PBEsol on HSE06 geometries run on wurtzite AlN (space group P63mc), Ga on Al's site next to Zr on Al's site, charge 0, spin 1/2, about Cs symmetry, nucleus: N with 3 Al at 1.85 to 1.87 Å and 1 Zr at 2.14 Å, 2.14 Å from the atom with the most spin finished: ¹⁴N isotropic hyperfine coupling constant = 0.22 MHz, nitrogen-14 anisotropic hyperfine parameter (A∥ − a)/2 = 1.89 MHz, Voronoi atomic spin population ρ = 0.052 electrons